DFT results

- Cu₂Ga₂Te₃Se (space group C2): AMSET without the carriers' screening of phonons (r2SCAN's bands fitted to HSE06's, with spin-orbit coupling) mobility of holes at 600 K by AMSET 82 cm²/(V s), Seebeck coefficient with 10¹⁹ holes per cm³ at 600 K by AMSET 363 μV/K, mobility of holes at 600 K by AMSET along the second-best axis 81 cm²/(V s), rate at which polar phonons scatter holes in the pure crystal at 600 K 37.7 per ps, share of polar phonons in the pure crystal's scattering of holes at 600 K 91 %, conductivity with 10¹⁹ holes per cm³ at 600 K by AMSET 95 S/cm
- CuAu2VTe4 (space group P-42m), temperature: 600, bands: hse06, carriers: holes, doping: 19: AMSET without the carriers' screening of phonons (r2SCAN's bands fitted to HSE06's, with spin-orbit coupling) mobility of holes at 600 K by AMSET 109 cm²/(V s), mobility of holes at 600 K by AMSET along the second-best axis 154 cm²/(V s), share of polar phonons in the pure crystal's scattering of holes at 600 K 91 %, rate at which polar phonons scatter holes in the pure crystal at 600 K 38.3 per ps, mobility with 10¹⁹ holes per cm³ at 600 K by AMSET 81 cm²/(V s), conductivity with 10¹⁹ holes per cm³ at 600 K by AMSET 131 S/cm
- Cu2ZnSiSe2S2 (space group C2): AMSET without the carriers' screening of phonons (r2SCAN's bands fitted to HSE06's, with spin-orbit coupling) mobility of holes at 600 K by AMSET 16 cm²/(V s), peak power factor with holes at 600 K by AMSET 20.2 μW/(cm K²), Seebeck coefficient with 10¹⁹ holes per cm³ at 600 K by AMSET 461 μV/K, peak figure of merit with holes at 600 K for an assumed lattice 0.64, mobility of holes at 600 K by AMSET along the second-best axis 16 cm²/(V s), rate at which polar phonons scatter holes in the pure crystal at 600 K 115.0 per ps
- NaHg2InTe4 (space group I-4), temperature: 600, bands: hse06, carriers: holes, doping: 19: AMSET without the carriers' screening of phonons (r2SCAN's bands fitted to HSE06's, with spin-orbit coupling) mobility of holes at 600 K by AMSET 12 cm²/(V s), mobility of holes at 600 K by AMSET along the second-best axis 12 cm²/(V s), share of polar phonons in the pure crystal's scattering of holes at 600 K 97 %, rate at which polar phonons scatter holes in the pure crystal at 600 K 193.3 per ps, mobility with 10¹⁹ holes per cm³ at 600 K by AMSET 12 cm²/(V s), conductivity with 10¹⁹ holes per cm³ at 600 K by AMSET 19 S/cm
- SnWO4 (space group Pnna): AMSET without the carriers' screening of phonons (r2SCAN's bands fitted to HSE06's, with spin-orbit coupling) mobility of holes at 600 K by AMSET 1 cm²/(V s), peak power factor with holes at 600 K by AMSET 3.5 μW/(cm K²), Seebeck coefficient with 10¹⁹ holes per cm³ at 600 K by AMSET 544 μV/K, peak figure of merit with holes at 600 K for an assumed lattice 0.19, mobility of holes at 600 K by AMSET along the second-best axis 1 cm²/(V s), rate at which polar phonons scatter holes in the pure crystal at 600 K 602.9 per ps
- YBiTe₃ (space group R3̄m), temperature: 600, bands: hse06, carriers: holes, doping: 19: AMSET without the carriers' screening of phonons (r2SCAN's bands fitted to HSE06's, with spin-orbit coupling) mobility of holes at 600 K by AMSET 3 cm²/(V s), mobility of holes at 600 K by AMSET along the second-best axis 4 cm²/(V s), share of polar phonons in the pure crystal's scattering of holes at 600 K 95 %, rate at which polar phonons scatter holes in the pure crystal at 600 K 275.3 per ps, mobility with 10¹⁹ holes per cm³ at 600 K by AMSET 3 cm²/(V s), conductivity with 10¹⁹ holes per cm³ at 600 K by AMSET 8 S/cm
- CaSb2Te4 (space group R-3m), temperature: 600, bands: hse06, carriers: holes, doping: 19: AMSET without the carriers' screening of phonons (r2SCAN's bands fitted to HSE06's, with spin-orbit coupling) mobility of holes at 600 K by AMSET 23 cm²/(V s), mobility of holes at 600 K by AMSET along the second-best axis 30 cm²/(V s), share of polar phonons in the pure crystal's scattering of holes at 600 K 94 %, rate at which polar phonons scatter holes in the pure crystal at 600 K 142.4 per ps, mobility with 10¹⁹ holes per cm³ at 600 K by AMSET 20 cm²/(V s), conductivity with 10¹⁹ holes per cm³ at 600 K by AMSET 32 S/cm
- HfSnTe₃ (space group Fddd), temperature: 600, bands: hse06, carriers: holes, doping: 19: AMSET without the carriers' screening of phonons (r2SCAN's bands fitted to HSE06's, with spin-orbit coupling) mobility of holes at 600 K by AMSET 19 cm²/(V s), mobility of holes at 600 K by AMSET along the second-best axis 16 cm²/(V s), share of polar phonons in the pure crystal's scattering of holes at 600 K 96 %, rate at which polar phonons scatter holes in the pure crystal at 600 K 154.1 per ps, mobility with 10¹⁹ holes per cm³ at 600 K by AMSET 18 cm²/(V s), conductivity with 10¹⁹ holes per cm³ at 600 K by AMSET 29 S/cm
- Cd₅OS₄ (space group I4̄m2): AMSET without the carriers' screening of phonons (r2SCAN's bands fitted to HSE06's, with spin-orbit coupling) mobility of holes at 600 K by AMSET 4 cm²/(V s), peak power factor with holes at 600 K by AMSET 7.6 μW/(cm K²), Seebeck coefficient with 10¹⁹ holes per cm³ at 600 K by AMSET 497 μV/K, peak figure of merit with holes at 600 K for an assumed lattice 0.35, mobility of holes at 600 K by AMSET along the second-best axis 5 cm²/(V s), rate at which polar phonons scatter holes in the pure crystal at 600 K 287.0 per ps
- CdTe3 (space group C2/c), temperature: 600, bands: hse06, carriers: holes, doping: 19: AMSET without the carriers' screening of phonons (r2SCAN's bands fitted to HSE06's, with spin-orbit coupling) mobility of holes at 600 K by AMSET 52 cm²/(V s), mobility of holes at 600 K by AMSET along the second-best axis 47 cm²/(V s), share of polar phonons in the pure crystal's scattering of holes at 600 K 93 %, rate at which polar phonons scatter holes in the pure crystal at 600 K 85.3 per ps, mobility with 10¹⁹ holes per cm³ at 600 K by AMSET 49 cm²/(V s), conductivity with 10¹⁹ holes per cm³ at 600 K by AMSET 80 S/cm
- Se₈S (space group P1), temperature: 600, bands: hse06, carriers: holes, doping: 19: AMSET without the carriers' screening of phonons (r2SCAN's bands fitted to HSE06's, with spin-orbit coupling) mobility of holes at 600 K by AMSET 22 cm²/(V s), mobility of holes at 600 K by AMSET along the second-best axis 18 cm²/(V s), share of polar phonons in the pure crystal's scattering of holes at 600 K 34 %, rate at which polar phonons scatter holes in the pure crystal at 600 K 41.3 per ps, mobility with 10¹⁹ holes per cm³ at 600 K by AMSET 17 cm²/(V s), conductivity with 10¹⁹ holes per cm³ at 600 K by AMSET 28 S/cm
- ordered HgAs₀.₇₅P₁.₂₅ (space group P1), temperature: 600, bands: hse06, carriers: holes, doping: 19: AMSET without the carriers' screening of phonons (r2SCAN's bands fitted to HSE06's, with spin-orbit coupling) mobility of holes at 600 K by AMSET 36 cm²/(V s), mobility of holes at 600 K by AMSET along the second-best axis 29 cm²/(V s), share of polar phonons in the pure crystal's scattering of holes at 600 K 92 %, rate at which polar phonons scatter holes in the pure crystal at 600 K 87.0 per ps, mobility with 10¹⁹ holes per cm³ at 600 K by AMSET 31 cm²/(V s), conductivity with 10¹⁹ holes per cm³ at 600 K by AMSET 49 S/cm